Computed values

We ran derived from the RPA on formation and cohesion (on PBEsol's orbitals) on hexagonal YNbN₂ (yttrium niobium nitride) (P6₃/mmc) and found that its ΔEf per N atom (RPA) is -3.11 eV.
We ran derived from the RPA on formation and cohesion (on PBEsol's orbitals) on Ca2PN3 (Cmce) and found that its ΔEf per N atom (RPA) is -2.32 eV.
We ran derived from the RPA on formation and cohesion (on PBEsol's orbitals) on orthorhombic Zn₂VN₃ (zinc vanadium nitride) (Cmc2₁) and found that its ΔEf per N atom (RPA) is -0.77 eV.
When cubic LiZnN (lithium zinc nitride) (F-43m) is calculated with derived from the RPA on formation and cohesion (on PBEsol's orbitals), the ΔEf per N atom (RPA) is -1.08 eV.
When orthorhombic LiNbN₂ (lithium niobium nitride) (Pmma) is calculated with derived from the RPA on formation and cohesion (on PBEsol's orbitals), the ΔEf per N atom (RPA) is -1.82 eV.
We ran derived from the RPA on formation and cohesion (on PBEsol's orbitals) on orthorhombic B₂Ca₅MgN₆ (Cmmm) and found that its ΔEf per N atom (RPA) is -2.52 eV.
When monoclinic CaMgVN₃ (calcium magnesium vanadium nitride) (Cc) is calculated with derived from the RPA on formation and cohesion (on PBEsol's orbitals), the ΔEf per N atom (RPA) is -2.08 eV.
We ran derived from the RPA on formation and cohesion (on PBEsol's orbitals) on SrZrN2 (R-3m) and found that its ΔEf per N atom (RPA) is -2.88 eV.
We ran derived from the RPA on formation and cohesion (on PBEsol's orbitals) on rhombohedral BLi₂N₃Sr₂ (R-3m) and found that its ΔEf per N atom (RPA) is -2.22 eV.